Simulation summary

bare Ti(0001) surface, ordered monolayer of the amine C6H7N (R-NH2 → RNH2*, R = phenyl), packing density 4.49 molecules/nm², 2 per supercell by r2SCAN+rVV10 on rev-vdW-DF2 geometries (remark: not checked against measurements; r2SCAN+rVV10's magnetism here may be an artefact) → work function of the uncoated surface 4.62 eV
bare Ag(111), ordered monolayer of the carboxylic acid C12H24O3 (R-COOH → RCOO* + ½ H2, R = 11-hydroxyundecyl), 5.56 molecules per nm², 2 per cell by optB88-vdW on rev-vdW-DF2 geometries (remark: not checked against measurements; noisy by about 0.05 eV) → work function of the uncoated surface 4.79 eV
unfunctionalized RuAl(110), ordered monolayer of the thiol C6HF5S (R-SH → RS* + ½ H2, R = pentafluorophenyl), packing density 2.66 molecules/nm², 1 per supercell by optB88-vdW on rev-vdW-DF2 geometries (remark: not checked against measurements; r2SCAN+rVV10's magnetism here may be an artefact; noisy by about 0.05 eV) → work function of the uncoated surface 4.91 eV
bare Mo(110) surface, ordered monolayer of the carboxylic acid C8H8O2 (R-COOH → RCOO* + ½ H2, R = benzyl), packing density 4.77 molecules/nm², 2 per supercell by rev-vdW-DF2 (remark: not checked against measurements) → work function of the uncoated surface 4.82 eV
bare Cu(100) surface, ordered monolayer of the carboxylic acid C12H25NO2 (R-COOH → RCOO* + ½ H2, R = 11-aminoundecyl), packing density 5.26 molecules/nm², 2 per supercell by optB88-vdW on rev-vdW-DF2 geometries (remark: not checked against measurements; noisy by about 0.05 eV) → work function of the uncoated surface 4.85 eV
bare Ir(111) surface, ordered monolayer of the alcohol C12H26O (R-OH → RO* + ½ H2, R = dodecyl), packing density 4.49 molecules/nm², 2 per supercell by rev-vdW-DF2 (remark: not checked against measurements) → work function of the uncoated surface 5.78 eV
bare Al(111) surface, ordered monolayer of the alkyne C10H18 (R-C≡CH → RCC* + ½ H2, R = octyl), packing density 3.63 molecules/nm², 1 per supercell by rev-vdW-DF2 (remark: not checked against measurements) → work function of the uncoated surface 4.25 eV
bare CoSi2(111), ending in a Si-Co-Si trilayer, ordered monolayer of the carboxylic acid C19H38O2 (R-COOH → RCOO* + ½ H2, R = octadecyl), packing density 5.47 molecules/nm², 2 per supercell by optB88-vdW on rev-vdW-DF2 geometries (remark: not checked against measurements; noisy by about 0.05 eV) → work function of the uncoated surface 5.31 eV
bare Pt(111) surface, ordered monolayer of the sulfonic acid C12H26O3S (R-SO3H → RSO3* + ½ H2, R = dodecyl), packing density 4.28 molecules/nm², 2 per supercell by BEEF-vdW on rev-vdW-DF2 geometries (remark: not checked against measurements) → work function of the uncoated surface 5.92 eV
bare WC(0001), ending in W, ordered monolayer of the carboxylic acid C11H5F17O2 (R-COOH → RCOO* + ½ H2, R = 1H,1H,2H,2H-perfluorodecyl), 2.28 molecules per nm², 1 per cell by r2SCAN+rVV10 on rev-vdW-DF2 geometries (remark: not checked against measurements) → work function of the uncoated surface 5.15 eV
unfunctionalized NiAl(110), ordered monolayer of the phosphonic acid C12H24F3O3P (R-PO(OH)2 → RPO3H* + ½ H2, R = 12,12,12-trifluorododecyl), packing density 2.89 molecules/nm², 1 per supercell by optB88-vdW on rev-vdW-DF2 geometries (remark: not checked against measurements; noisy by about 0.05 eV) → work function of the uncoated surface 4.90 eV
bare Ni(111) surface, ordered monolayer of the amine C8H19N (R-NH2 → RNH2*, R = octyl), packing density 5.5 molecules/nm², 2 per supercell by optB88-vdW on rev-vdW-DF2 geometries (remark: not checked against measurements; noisy by about 0.05 eV) → work function of the uncoated surface 5.39 eV
bare Ru(0001) surface, ordered monolayer of the phosphonic acid C10H6F17O3P (R-PO(OH)2 → RPO3H* + ½ H2, R = 1H,1H,2H,2H-perfluorodecyl), packing density 3.17 molecules/nm², 2 per supercell by optB88-vdW on rev-vdW-DF2 geometries (remark: not checked against measurements; noisy by about 0.05 eV) → work function of the uncoated surface 5.32 eV
unpassivated θ-TaN(0001), Ta-terminated, ordered monolayer of the thiol C4H10S (R-SH → RS* + ½ H2, R = butyl), packing density 5.38 molecules/nm², 2 per supercell by BEEF-vdW on rev-vdW-DF2 geometries (remark: not checked against measurements) → work function of the uncoated surface 5.25 eV
bare Rh(111) surface, ordered monolayer of the phosphonic acid C8H19O3P (R-PO(OH)2 → RPO3* + H2, R = octyl), packing density 3.22 molecules/nm², 1 per supercell by optB88-vdW on rev-vdW-DF2 geometries (remark: not checked against measurements; noisy by about 0.05 eV) → work function of the uncoated surface 5.46 eV
bare Au(111) surface, ordered monolayer of the amine C6H7N (R-NH2 → RNH2*, R = phenyl), packing density 3.92 molecules/nm², 2 per supercell by r2SCAN+rVV10 on rev-vdW-DF2 geometries (remark: not checked against measurements; without the herringbone reconstruction) → work function of the uncoated surface 5.30 eV